DFT results

[r2SCAN+rVV10] tetragonal PbS in P4/nmm: density = 7.681 g/cm³, mean distance to the nearest neighbour = 2.837 Å, lattice constant a = 5.065 Å, lattice constant c = 4.033 Å, mean distance from the S site to its 4 nearest neighbours = 2.837 Å; vs experiment: PbS (galena, Fm-3m): density = 7.58 g/cm³ (specific gravity)